First-principles data

We ran r2SCAN meta-GGA on orthorhombic In2PdSr(130) in Cmcm, orthorhombic and found that its surface energy γ is 0.74 J/m^2.
When rhombohedral Sn2PdLi in R3m, rhombohedral is calculated with r2SCAN meta-GGA, the elongation of the equilibrium crystal shape is 1, the particle flatness (Wulff model) is 1.53, the fractional area of the dominant set of symmetry-equivalent faces on the Wulff polyhedron is 23 %, the area-weighted mean surface energy from the Wulff construction is 0.636 J/m^2, the ΔE_f (5 nm particle) is -0.302 eV per atom and the Wadell sphericity of the Wulff polyhedron is 0.92.
We ran r2SCAN meta-GGA on trigonal Ir2LiO6 in P321, trigonal (remark: the magnetic order is undecided) and found that its net spin moment is 0.00 μ_B/atom.
We ran r2SCAN+rVV10 on monoclinic Rh2PdSe4 in C2/m, monoclinic and found that its bulk modulus K is 95 GPa.